First-principles data

| Crystal | Case | Method | Remark | Result |
|---|---|---|---|---|
| the reaction Si3H8* → SiH3SiH2* + SiH3* on Si-terminated Mo3Si(110) precovered with 14.8 F per nm² | 1.35 nm² cell | harmonic transition-state theory on RPBE//rev-vdW-DF2 | the surface itself rearranges; the layer rearranges into a lower form than its reference; it may split as it lands; the layer has a lower arrangement that the search missed; counts from the reactant's rearranged layer; the top may be too high, as its layer is in a higher form than the reactant's; may include a further rebuilding of the surface; the barrier may be too low, as DFT didn't follow the whole path; an earlier saddle may be higher; the reactant is unbound in this method, so this means little | log10(k$_{1}$/s⁻¹), forward step, T = 200 °C -36.6; log10(k$_{1}$/s⁻¹), forward step, T = 300 °C -28.4; log10(k$_{1}$/s⁻¹), forward step, T = 400 °C -22.6 |
| CCCHCHCHCC* dissociation into CCHCHCHCC* and C* on Rh(100) | - | harmonic transition-state theory on RPBE//rev-vdW-DF2 | the barrier may be far too high, as the path may not begin at the reactant's lowest pose | log10(k$_{1}$/s⁻¹), forward step, T = 200 °C 2.7; log10(k$_{1}$/s⁻¹), forward step, T = 300 °C 4.7; log10(k$_{1}$/s⁻¹), forward step, T = 400 °C 6.1; lg(k$_{rev}$/s⁻¹) at 300 °C, site-normalised, unit coverages -2.6 |
| reaction MeCpH* → (MeCp)* + H* on Al-terminated D023-ZrAl3(110) | MeCpH: 1-methylcyclopentadiene | harmonic transition-state theory on rev-vdW-DF2 | this method missed its lab check on barriers | log10(k$_{1}$/s⁻¹), forward step, T = 200 °C 6.3; log10(k$_{1}$/s⁻¹), forward step, T = 300 °C 7.7; log10(k$_{1}$/s⁻¹), forward step, T = 400 °C 8.7; lg(k$_{rev}$/s⁻¹) at 300 °C, site-normalised, unit coverages 2.8; log10 of the fraction of gas-phase collisions with the surface that lead to reaction at 300 °C -0.7 |
| NiCl$_{2}$* → NiCl* + Cl* on H-precovered Al/Ni-terminated NiAl(110) (12.8 H/nm²) | 0.94 nm² cell | harmonic transition-state theory on rev-vdW-DF2 | this method missed its lab check on clean surfaces' barriers; the layer rearranges into a higher form than its reference, and a lower one may exist; the barrier may be too high, as the path starts above the reactants' lowest state; the saddle has no imaginary mode on a rigid slab | log10(k$_{1}$/s⁻¹), forward step, T = 200 °C 8.1; log10(k$_{1}$/s⁻¹), forward step, T = 300 °C 8.9; log10(k$_{1}$/s⁻¹), forward step, T = 400 °C 9.5 |
| SiHCl$_{3}$* → SiCl$_{3}$* + H* on Cl-precovered Ni/Si-terminated NiSi(111) (6.9 Cl/nm²) | 1.16 nm² cell | harmonic transition-state theory on rev-vdW-DF2 | this method missed its lab check on clean surfaces' barriers; the barrier may be too high, as the path starts above the reactants' lowest state; the layer rearranges into a higher form than its reference, and a lower one may exist; may be too fast, as any rise to the separated fragments isn't counted | log10(k$_{1}$/s⁻¹), forward step, T = 200 °C 0.7; log10(k$_{1}$/s⁻¹), forward step, T = 300 °C 2.6; log10(k$_{1}$/s⁻¹), forward step, T = 400 °C 4.0; decadic logarithm of the reactive sticking coefficient at 300 °C in the absence of blocking by the layer -10.4 |
| the reaction Al(CH3)3* → Al(CH3)2* + CH3* on Al-terminated RuAl(100) precovered with 1.9 PF3 per nm² | 1.07 nm² cell | harmonic transition-state theory on r2SCAN+rVV10//rev-vdW-DF2 | the same calculation in rev-vdW-DF2 missed its lab check on clean surfaces' barriers; an adsorbed state may be short-lived | log10(k$_{1}$/s⁻¹), forward step, T = 200 °C 4.3; log10(k$_{1}$/s⁻¹), forward step, T = 300 °C 5.9; log10(k$_{1}$/s⁻¹), forward step, T = 400 °C 7.0 |
| reaction Ni(acac)2* → Ni(acac)* + acac* on Al-terminated Ni2Al3(10-11) | acac: acetylacetonate | harmonic transition-state theory on r2SCAN+rVV10//rev-vdW-DF2 | the same calculation in rev-vdW-DF2 missed its lab check on barriers | log10(k$_{1}$/s⁻¹), forward step, T = 200 °C 9.4; log10(k$_{1}$/s⁻¹), forward step, T = 300 °C 9.9; log10(k$_{1}$/s⁻¹), forward step, T = 400 °C 10.2; lg(k$_{rev}$/s⁻¹) at 300 °C, site-normalised, unit coverages -1.3; log10 of the fraction of gas-phase collisions with the surface that lead to reaction at 300 °C 0.0 |
| the reaction Ta(NH2)Cp(CO)3* → Ta(NH2)Cp(CO)2* + CO* on N-terminated ε-TaN(10-11) | - | harmonic transition-state theory on r2SCAN+rVV10//rev-vdW-DF2 | the same calculation in rev-vdW-DF2 missed its lab check on barriers; no saddle was found on the path | log10(k$_{1}$/s⁻¹), forward step, T = 200 °C 12.9; log10(k$_{1}$/s⁻¹), forward step, T = 300 °C 13.1; log10(k$_{1}$/s⁻¹), forward step, T = 400 °C 13.1; lg(k$_{rev}$/s⁻¹) at 300 °C, site-normalised, unit coverages -0.2 |
| surface reaction MoCl$_{4}$(ads) + B(ads) → MoCl$_{3}$(ads) + BCl(ads) on Mo(321) bearing 16.2 preadsorbed B per nm² | 1.11 nm² cell | harmonic transition-state theory on optB88-vdW//rev-vdW-DF2 | the same calculation in rev-vdW-DF2 missed its lab check on clean surfaces' barriers; a pose with a barely broken bond is lower; an adsorbed state may be short-lived; it may split as it lands; the search may have missed a lower arrangement of the layer; only an estimate, as no saddle converged; may be too fast, as any rise to the separated fragments isn't counted | log₁₀(k$_{1}$/s⁻¹), forward step, per site with θ = 1 for each adsorbed reactant, T = 200 °C 12.8; log₁₀(k$_{1}$/s⁻¹), forward step, per site with θ = 1 for each adsorbed reactant, T = 300 °C 12.8; log₁₀(k$_{1}$/s⁻¹), forward step, per site with θ = 1 for each adsorbed reactant, T = 400 °C 12.9 |
| conversion of adsorbed CH$_{3}$NC(CH$_{3}$)NCH$_{2}$ and adsorbed oxygen into adsorbed CH$_{3}$NC(CH$_{3}$)NCH and adsorbed OH on Cu(111) | - | harmonic transition-state theory on optB88-vdW//rev-vdW-DF2 | the same calculation in rev-vdW-DF2 missed its lab check on barriers | log₁₀(k$_{1}$/s⁻¹), forward step, per site with θ = 1 for each adsorbed reactant, T = 200 °C 5.9; log₁₀(k$_{1}$/s⁻¹), forward step, per site with θ = 1 for each adsorbed reactant, T = 300 °C 7.2; log₁₀(k$_{1}$/s⁻¹), forward step, per site with θ = 1 for each adsorbed reactant, T = 400 °C 8.1; lg(k$_{rev}$/s⁻¹) at 300 °C, site-normalised, unit coverages 6.5 |
| surface reaction CH$_{3}$OH(ads) → CH$_{3}$(ads) + OH(ads) on CH$_{2}$CHCH$_{2}$-covered Ru(0001) (2.9 CH$_{2}$CHCH$_{2}$ per nm²) | 1.02 nm² cell | harmonic transition-state theory on rev-vdW-DF2 | this method missed its lab check on clean surfaces' barriers; the program warned about an electronic state; a lower path, on which other bonds change too, may exist | log10(k$_{1}$/s⁻¹), forward step, T = 200 °C -4.2; log10(k$_{1}$/s⁻¹), forward step, T = 300 °C -1.3; log10(k$_{1}$/s⁻¹), forward step, T = 400 °C 0.7; lg(k$_{rev}$/s⁻¹) at 300 °C, site-normalised, unit coverages -8.7; decadic logarithm of the reactive sticking coefficient at 300 °C in the absence of blocking by the layer -11.6 |
| C$_{2}$H$_{6}$(ads) → C$_{2}$H$_{5}$(ads) + H(ads) on HfSi(210) (Si termination, b < c < a setting) | - | harmonic transition-state theory on rev-vdW-DF2 | this method missed its lab check on barriers | log10(k$_{1}$/s⁻¹), forward step, T = 200 °C 2.5; log10(k$_{1}$/s⁻¹), forward step, T = 300 °C 4.2; log10(k$_{1}$/s⁻¹), forward step, T = 400 °C 5.4; lg(k$_{rev}$/s⁻¹) at 300 °C, site-normalised, unit coverages 9.5; log10 of the fraction of gas-phase collisions with the surface that lead to reaction at 300 °C -7.3 |
| fragmentation of adsorbed Mo(PF$_{3}$)$_{6}$ into Mo(PF$_{3}$)$_{5}$ and PF$_{3}$ adspecies on Si-terminated Mo$_{5}$Si$_{3}$(110) | - | harmonic transition-state theory on rev-vdW-DF2 | this method missed its lab check on barriers | log10(k$_{1}$/s⁻¹), forward step, T = 200 °C -0.8; log10(k$_{1}$/s⁻¹), forward step, T = 300 °C 1.7; log10(k$_{1}$/s⁻¹), forward step, T = 400 °C 3.4; lg(k$_{rev}$/s⁻¹) at 300 °C, site-normalised, unit coverages -4.8; log10 of the fraction of gas-phase collisions with the surface that lead to reaction at 300 °C -12.2 |
| the reaction Al(Me-amd)(CH3)2* → Al(CH3)2* + Me-amd* on Al/Cu-terminated θ-CuAl2(101) | Me-amd: N,N'-dimethylacetamidinate | harmonic transition-state theory on optB88-vdW//rev-vdW-DF2 | the same calculation in rev-vdW-DF2 missed its lab check on barriers | log10(k$_{1}$/s⁻¹), forward step, T = 200 °C 11.2; log10(k$_{1}$/s⁻¹), forward step, T = 300 °C 11.5; log10(k$_{1}$/s⁻¹), forward step, T = 400 °C 11.7; lg(k$_{rev}$/s⁻¹) at 300 °C, site-normalised, unit coverages 12.0; log10 of the fraction of gas-phase collisions with the surface that lead to reaction at 300 °C 0.0 |
| dissociation of adsorbed AlH(CH$_{3}$)$_{2}$ into adsorbed AlH(CH$_{3}$) and CH$_{3}$ on the Al-terminated Al$_{3}$Ta(110) surface precovered with 17.2 aluminum atoms per nm² | 1.4 nm² cell | harmonic transition-state theory on optB88-vdW//rev-vdW-DF2 | the same calculation in rev-vdW-DF2 missed its lab check on clean surfaces' barriers; the barrier may be too high, as the path starts above the reactants' lowest state | log10(k$_{1}$/s⁻¹), forward step, T = 200 °C 7.2; log10(k$_{1}$/s⁻¹), forward step, T = 300 °C 8.0; log10(k$_{1}$/s⁻¹), forward step, T = 400 °C 8.6; log10 of the fraction of gas-phase collisions with the surface that lead to reaction at 300 °C 0.0 |
| reaction HI* → H* + I* on Al-terminated γ-TiAl(110) precovered with 7.3 I per nm² | 1.37 nm² cell | harmonic transition-state theory on rev-vdW-DF2 | this method missed its lab check on clean surfaces' barriers; the surface itself rearranges; the layer rearranges into a lower form than its reference; the layer has a lower arrangement that the search missed; counts from the reactant's rearranged layer; the search may have missed a lower arrangement of the layer; may include a further rebuilding of the surface | log10(k$_{1}$/s⁻¹), forward step, T = 200 °C 8.1; log10(k$_{1}$/s⁻¹), forward step, T = 300 °C 8.9; log10(k$_{1}$/s⁻¹), forward step, T = 400 °C 9.4 |
| reaction IrCp(CO)2* → Ir(CO)2* + (Cp)* on Ir(211) precovered with 7.7 O per nm² | 1.82 nm² cell | harmonic transition-state theory on RPBE//rev-vdW-DF2 | an adsorbed state may be short-lived; the barrier may be too high, as the path starts above the reactants' lowest state; no saddle was found on the path; may be too fast, as any rise to the separated fragments isn't counted; the reactant is unbound in this method, so this means little | log10(k$_{1}$/s⁻¹), forward step, T = 200 °C 9.8; log10(k$_{1}$/s⁻¹), forward step, T = 300 °C 10.6; log10(k$_{1}$/s⁻¹), forward step, T = 400 °C 11.1 |
| the reaction Al(CH3)I2* → AlI2* + CH3* on Al/Cu-terminated η2-CuAl(001) (axes b < c < a) | - | harmonic transition-state theory on rev-vdW-DF2 | this method missed its lab check on barriers | log10(k$_{1}$/s⁻¹), forward step, T = 200 °C 6.1; log10(k$_{1}$/s⁻¹), forward step, T = 300 °C 7.2; log10(k$_{1}$/s⁻¹), forward step, T = 400 °C 8.0; lg(k$_{rev}$/s⁻¹) at 300 °C, site-normalised, unit coverages 8.5; log10 of the fraction of gas-phase collisions with the surface that lead to reaction at 300 °C 0.0 |
| reaction SiHCl3* → SiCl3* + H* on Si-terminated C54-TiSi2(111) precovered with 3.9 (Cp) per nm² | 1.82 nm² cell | harmonic transition-state theory on rev-vdW-DF2 | this method missed its lab check on clean surfaces' barriers; the layer has a lower arrangement that the search missed; DFT didn't follow the whole path; the saddle is mainly another motion than the bond's breaking; may be too fast, as any rise to the separated fragments isn't counted | log10(k$_{1}$/s⁻¹), forward step, T = 200 °C -6.4; log10(k$_{1}$/s⁻¹), forward step, T = 300 °C -3.2; log10(k$_{1}$/s⁻¹), forward step, T = 400 °C -1.0; decadic logarithm of the reactive sticking coefficient at 300 °C in the absence of blocking by the layer -16.3 |
| reaction AlH2(dmap)* → AlH(dmap)* + H* on Ni(111) | dmap: 1-dimethylamino-2-propoxide | harmonic transition-state theory on rev-vdW-DF2 | this method missed its lab check on barriers; no saddle, as the path falls straight to the products; further bonds break past the saddle | log10(k$_{1}$/s⁻¹), forward step, T = 200 °C 7.5; log10(k$_{1}$/s⁻¹), forward step, T = 300 °C 8.4; log10(k$_{1}$/s⁻¹), forward step, T = 400 °C 9.1; log10 of the fraction of gas-phase collisions with the surface that lead to reaction at 300 °C 0.0 |
| SiH$_{3}$CH$_{3}$* → SiH$_{2}$CH$_{3}$* + H* on the Si-terminated tetragonal MoSi$_{2}$(112) surface with 4.0 PF$_{3}$/nm² preadsorbed | 1.24 nm² cell | harmonic transition-state theory on rev-vdW-DF2 | this method missed its lab check on clean surfaces' barriers; the surface itself rearranges; the layer rearranges into a lower form than its reference; the layer has a lower arrangement that the search missed; counts from the reactant's rearranged layer; the top may be too high, as its layer is in a higher form than the reactant's; the search may have missed a lower arrangement of the layer; only an estimate, as no saddle converged | log10(k$_{1}$/s⁻¹), forward step, T = 200 °C 2.3; log10(k$_{1}$/s⁻¹), forward step, T = 300 °C 4.0; log10(k$_{1}$/s⁻¹), forward step, T = 400 °C 5.2 |
| Mo(NH$_{2}$)I$_{2}$* → Mo(HI)(NH)I* on the Mo/N-terminated β-Mo$_{2}$N(001) surface | - | harmonic transition-state theory on RPBE//rev-vdW-DF2 | the program warned about an electronic state | log10(k$_{1}$/s⁻¹), forward step, T = 200 °C -10.2; log10(k$_{1}$/s⁻¹), forward step, T = 300 °C -5.9; log10(k$_{1}$/s⁻¹), forward step, T = 400 °C -3.0; log10 k$_{r}$ (s⁻¹) for the reverse reaction at 300 °C 7.2 |
| HCHO* → HCO* + H* on Si/Ti-terminated Ti$_{5}$Si$_{3}$(0001) | - | harmonic transition-state theory on r2SCAN+rVV10//rev-vdW-DF2 | the same calculation in rev-vdW-DF2 missed its lab check on barriers; run without spin, with rev-vdW-DF2's change with spin added; the program warned about an electronic state | log10(k$_{1}$/s⁻¹), forward step, T = 200 °C 4.8; log10(k$_{1}$/s⁻¹), forward step, T = 300 °C 6.3; log10(k$_{1}$/s⁻¹), forward step, T = 400 °C 7.3; lg(k$_{rev}$/s⁻¹) at 300 °C, site-normalised, unit coverages -5.4; log10 of the fraction of gas-phase collisions with the surface that lead to reaction at 300 °C 0.0 |
| the reaction AlH(CH3)2* → Al(CH3)2* + H* on Al/Ir-terminated IrAl(110) precovered with 9.8 F per nm² | 1.02 nm² cell | harmonic transition-state theory on rev-vdW-DF2 | this method missed its lab check on clean surfaces' barriers; the surface itself rearranges; the layer rearranges into a higher form than its reference, and a lower one may exist; an adsorbed state may be short-lived; it may split as it lands; the layer has a lower arrangement that the search missed; the saddle has no imaginary mode on a rigid slab; the search may have missed a lower arrangement of the layer; may include a further rebuilding of the surface | log10(k$_{1}$/s⁻¹), forward step, T = 200 °C 10.2; log10(k$_{1}$/s⁻¹), forward step, T = 300 °C 10.7; log10(k$_{1}$/s⁻¹), forward step, T = 400 °C 11.0 |
| the reaction Ni(CO)4* → Ni(CO)3* + CO* on Ni-terminated δ-Ni2Si(100) (axes b < a < c) precovered with 5.7 CH3 per nm² | 1.05 nm² cell | harmonic transition-state theory on RPBE//rev-vdW-DF2 | the layer rearranges into a higher form than its reference, and a lower one may exist; it may split as it lands; the saddle is mainly another motion than the bond's breaking; may be too fast, as any rise to the separated fragments isn't counted; the reactant is unbound in this method, so this means little | log10(k$_{1}$/s⁻¹), forward step, T = 200 °C 7.4; log10(k$_{1}$/s⁻¹), forward step, T = 300 °C 8.2; log10(k$_{1}$/s⁻¹), forward step, T = 400 °C 8.8 |
| cleavage of SiH$_{4}$* into SiH$_{3}$* + H* on a CoSi$_{2}$(111) slab terminated by Si and pre-covered by 1.8 PF$_{3}$ per nm² | 1.12 nm² cell | harmonic transition-state theory on RPBE//rev-vdW-DF2 | the reactant is unbound in this method, so this means little | log10(k$_{1}$/s⁻¹), forward step, T = 200 °C 5.6; log10(k$_{1}$/s⁻¹), forward step, T = 300 °C 6.7; log10(k$_{1}$/s⁻¹), forward step, T = 400 °C 7.5 |
| fragmentation of surface-bound SiH$_{3}$CH$_{3}$ into surface-bound CH$_{3}$ and SiH$_{3}$ on CoSi(100) with Co/Si termination and a pre-existing Si adlayer of 13.7 atoms nm⁻² | 1.17 nm² cell | harmonic transition-state theory on optB88-vdW//rev-vdW-DF2 | the same calculation in rev-vdW-DF2 missed its lab check on clean surfaces' barriers | log10(k$_{1}$/s⁻¹), forward step, T = 200 °C -8.1; log10(k$_{1}$/s⁻¹), forward step, T = 300 °C -4.8; log10(k$_{1}$/s⁻¹), forward step, T = 400 °C -2.4; lg(k$_{rev}$/s⁻¹) at 300 °C, site-normalised, unit coverages -13.6; log10 of the fraction of gas-phase collisions with the surface that lead to reaction at 300 °C -16.0 |
| reaction Sc(Me-amd)3* → Sc(CH3NC(CH3)NCH2)(Me-amd)2* + H* on Al/Sc-terminated Al3Sc(111) precovered with 6.9 CH3 per nm² | 2.03 nm² cell, Me-amd: N,N'-dimethylacetamidinate | harmonic transition-state theory on r2SCAN+rVV10//rev-vdW-DF2 | the same calculation in rev-vdW-DF2 missed its lab check on clean surfaces' barriers; may be too fast, as any rise to the separated fragments isn't counted | log10(k$_{1}$/s⁻¹), forward step, T = 200 °C -2.3; log10(k$_{1}$/s⁻¹), forward step, T = 300 °C 0.4; log10(k$_{1}$/s⁻¹), forward step, T = 400 °C 2.3; decadic logarithm of the reactive sticking coefficient at 300 °C in the absence of blocking by the layer -11.7 |
| reaction Hf(CH3O)(MeCp)2(NH3)* → Hf(CH3OH)(MeCp)2(NH2)* on Hf/N-terminated HfN(100) | - | harmonic transition-state theory on r2SCAN+rVV10//rev-vdW-DF2 | the same calculation in rev-vdW-DF2 missed its lab check on barriers; the path's real top is probably higher; only an estimate, as no saddle converged | log10(k$_{1}$/s⁻¹), forward step, T = 200 °C 2.0; log10(k$_{1}$/s⁻¹), forward step, T = 300 °C 3.7; log10(k$_{1}$/s⁻¹), forward step, T = 400 °C 4.9; log10 k$_{r}$ (s⁻¹) for the reverse reaction at 300 °C 8.4 |
| the reaction CHCHCHCHCH* → CHCHCHCHC* + H* on Pt(111) | - | harmonic transition-state theory on optB88-vdW//rev-vdW-DF2 | the same calculation in rev-vdW-DF2 missed its lab check on barriers | log10(k$_{1}$/s⁻¹), forward step, T = 200 °C 7.4; log10(k$_{1}$/s⁻¹), forward step, T = 300 °C 8.5; log10(k$_{1}$/s⁻¹), forward step, T = 400 °C 9.2; lg(k$_{rev}$/s⁻¹) at 300 °C, site-normalised, unit coverages 7.1 |
| surface reaction Pt(CH$_{3}$)$_{2}$(CO)$_{2}$* → Pt(CH$_{2}$)(CH$_{3}$)(CO)$_{2}$* + H* over PtSi(011), Si-terminated, axes b < a < c, with a preadsorbed Pt density of 17.7 per nm² | 1.58 nm² cell | harmonic transition-state theory on r2SCAN+rVV10//rev-vdW-DF2 | the same calculation in rev-vdW-DF2 missed its lab check on clean surfaces' barriers; an adsorbed state may be short-lived; it may split as it lands; the surface itself rearranges; only an estimate, as no saddle converged; may be too fast, as any rise to the separated fragments isn't counted | log10(k$_{1}$/s⁻¹), forward step, T = 200 °C 9.0; log10(k$_{1}$/s⁻¹), forward step, T = 300 °C 9.6; log10(k$_{1}$/s⁻¹), forward step, T = 400 °C 10.0 |